Computed values

compound & space group & system & functional & remark & result \\
\hline
Ag interstitial in a-W$_2$N & - & geometry-optimized from the largest cavities, site average & PBEsol on r2SCAN geometries & not checked against measurements; a learned potential made the glass; the glass settled further at some sites & solution energy relative to bulk Ag 1.18 eV \\
AlN with an amorphous structure & - & one Kr atom, most stable site in a single supercell, center 0.85 Å from the nearest unperturbed host atom, shortest guest–host distance d(Kr–Al) = 2.40 Å & rev-vdW-DF2 on r2SCAN+rVV10 geometries & not checked against measurements; a learned potential made the glass; bonds of the glass change & energy of solution from the gas phase (negative if energetically favourable) 4.30 eV \\
interstitial Al atom in fluorinated silicate glass (SiOF) containing 7% F & - & charge state +2, E$_F$ at midgap, averaged over the lowest-energy site of each cell & HSE06 on r2SCAN geometries & not checked against measurements; the glass is a bond-switching model & E$_{sol}$ vs. isolated Al atom -0.64 eV \\
hexagonal palladium silicide & P$\bar{6}$2m & O trapped at a vacancy of Pd, symmetry-distinct Pd site of lowest energy, O–Si coordination number 2, vacancy creation included, O$_2$ gas and elemental Pd as reservoirs & RPBE on rescaled r2SCAN geometries & not checked against measurements; the whole cell distorts, so it may depend much on the cell's size & solution energy without ZPE correction 0.24 eV; E$_{sol}$ incl. r2SCAN ZPE 0.27 eV \\
hexagonal Ti$_2$AlC & P6$_3$/mmc & Co dopant on a Ti site (CoTi) & r²SCAN & not checked against measurements & E$_{sol}$(Co), μ_Co = E$_{bulk}$(Co), μ_Ti = E$_{bulk}$(Ti) 2.56 eV \\
Rh interstitial in a-SiO$_2$ & - & charge state -1, E$_F$ at midgap, averaged over the lowest-energy site of each cell & PBEsol on r2SCAN geometries & not checked against measurements; a learned potential made the glass & solution energy relative to bulk Rh 5.11 eV; E$_{sol}$ vs. isolated Rh atom -1.56 eV \\
Be interstitial in a-W$_2$N & - & geometry-optimized from the largest cavities, site average & r²SCAN & not checked against measurements; a learned potential made the glass; the glass settled further at some sites & solution energy relative to bulk Be -0.42 eV \\
an extra Sr atom in fluorosilicate glass (SiOF) with 7% F & - & charge +1, Fermi level at mid-gap, mean over cells' lowest sites & r²SCAN & not checked against measurements; the glass is a bond-switching model & solution energy relative to bulk Sr -1.04 eV; E$_{sol}$ vs. isolated Sr atom -2.87 eV \\